Computed values

r²SCAN+rVV10 gives CsBiSb in C2/m a principal EFG component Vzz at Sb of -44.42 10²¹ V/m², a ηQ(Sb) of 0.33 and a ¹²¹Sb NQR frequency ν2 (±3/2 ↔ ±5/2) of 171.4 MHz.